Calculated properties

Within RPBE//rev-vdW-DF2, the reaction AlH3(N(CH3)3)* → AlH2(N(CH3)3)* + H* on Ru(0001) precovered with 1.3 hfac per nm² (1.59 nm² cell, hfac: hexafluoroacetylacetonate) is found to have a transition-state energy relative to the gas-phase reactant of -3.30 eV.